| compound | symmetry | theory | result |
|---|---|---|---|
| barium pentafluoroaluminate | P2₁2₁2₁ | r2SCAN | effective electron mass in the a direction 0.49 m_e; effective mass of electrons along the crystallographic b axis 0.51 m_e; electron effective mass along [001] 0.52 m_e |
| CdI2-type vanadium(II) chloride | P3̄m1 | r2SCAN+U+rVV10 | ab-plane effective electron mass 4.8 m_e; electron effective mass along [001] 14 m_e |
| Hg₂Sn₃S₈ | C2/m | r2SCAN+rVV10 | effective mass of conduction electrons along a direction inclined 13° to the reciprocal lattice vector a* 0.16 m_e; effective electron mass m*e (⊥ to that direction) 0.14 m_e |
| C₁₂H₁₂Cl₄N₂O₄ | C2/c | r2SCAN+rVV10 | effective electron mass at 3° to the c direction 7.3 m_e; effective mass of conduction electrons along a direction inclined 3° to the reciprocal lattice vector a* 23 m_e; effective mass of electrons along the crystallographic b axis 32 m_e |